formula	case	functional	remark	result
In vacancy near the In-terminated InAs(001)/HfO2 interface	0.2 Å into the InAs from interface 2, the lower cation-terminated (001) face of InAs against HfO2, at a site bonded to 2 As + 3 O, Fermi level at the VBM of InAs, against tetragonal In	r²SCAN	one site in one model; includes a wider rearrangement of the stack; the defect moves or rebonds away from this site; not checked against measurements	formation energy, charge state -1 2.35 eV; formation energy, charge state -2 2.81 eV
Sc(cyclo[C(CH2)CHCHCHCH])(MeCp)2 adsorbed on Sc/Si-terminated ScSi(010) (axes c < a < b)	-	r²SCAN+rVV10//rev-vdW-DF2	the same calculation in rev-vdW-DF2 missed its lab check; an adsorbate's ring lies on the surface, and has nearly left its metal	E_f [reference phases: Sc(s), CH4(g), H2(g)] 15.68 eV
H adatom on Si-terminated NbSi2(10-12) at an Si precoverage of 13.7 nm⁻²	cell cross-section 1.53 nm^2	optB88-vdW//rev-vdW-DF2	the same calculation in rev-vdW-DF2 missed its lab check on clean surfaces; the layer has a lower arrangement that the search missed	E_form (ref. H2(g)) -0.49 eV; coverage-induced change in adsorption energy from the clean surface (positive if weaker) -0.07 eV
NHN adsorbed on Ir(100)	-	RPBE//rev-vdW-DF2	the same calculation in rev-vdW-DF2 missed its lab check	formation energy referenced to gas-phase NH3 and H2 1.62 eV
SiHI2 adsorbate on Co/Si-terminated CoSi(100) with a preadsorbed iPr-amd density of 1.3 nm⁻²	1.56 nm² cell, iPr-amd: N,N'-diisopropylacetamidinate	rev-vdW-DF2	this method missed its lab check on clean surfaces; a bond is so stretched that an adsorbate may be little more than its pieces	E_f [HI(g)/SiH4(g)/H2(g) reference] -3.79 eV
oxygen vacancy near the a-HfO2/a-Al2O3 interface	3-coordinated site (all Al) in a-Al2O3, 3.0 Å away from interface 1, E_F at the top of the a-HfO2 valence band, μ set by molecular O2	r²SCAN	one site in one model; not converged with the cell's size; not checked against measurements	formation energy, charge state +1 3.39 eV
O interstitial near the a-Al2O3/β-Ga2O3(-201) interface	0.7 Å into the β-Ga2O3 from interface 1, bonded to 1 Al + 1 Ga + 1 O at charge +1, bonded to 3 Al at charge -2, Fermi level at the VBM of β-Ga2O3, against O2 molecules	HISS	one site in one model; not checked against measurements	formation energy, charge state +1 -0.08 eV; formation energy, charge state 0 1.69 eV
SiHI2 adsorbed on Si-terminated MnP-type RhSi(011) (axes b < a < c) precovered with 4.4 PF3 per nm²	cell cross-section 1.58 nm^2	RPBE//rev-vdW-DF2	the same calculation in rev-vdW-DF2 missed its lab check on clean surfaces	E_f [HI(g)/SiH4(g)/H2(g) reference] 0.27 eV
CHOH/HfN(100) with mixed Hf/N termination	-	optB88-vdW//rev-vdW-DF2	the same calculation in rev-vdW-DF2 missed its lab check	E_f [CH4(g)/H2O(g)/H2(g) reference] 1.70 eV
atomic N adsorbed on Si-terminated TaSi2(10-12) precovered with 7.9 Si per nm²	1.53 nm² cell	optB88-vdW//rev-vdW-DF2	the same calculation in rev-vdW-DF2 missed its lab check on clean surfaces; the surface itself rearranges	formation energy referenced to gas-phase NH3 and H2 -0.32 eV; coverage-induced change in adsorption energy from the clean surface (positive if weaker) 0.36 eV
SiBr adsorbate on Mo5Si3(110), Si-terminated	-	rev-vdW-DF2	this method missed its lab check	E_f [SiH4(g)/HBr(g)/H2(g) reference] -1.55 eV
Al(CH3)2 adsorbed on (111)-oriented, Al/Sc-terminated Al3Sc after prior adsorption of 8.6 Cl atoms per nm²	cell cross-section 1.16 nm^2	optB88-vdW//rev-vdW-DF2	the same calculation in rev-vdW-DF2 missed its lab check on clean surfaces; the layer rearranges into a higher form than its reference, and a lower one may exist	E_f [reference phases: Al(s), CH4(g), H2(g)] 0.18 eV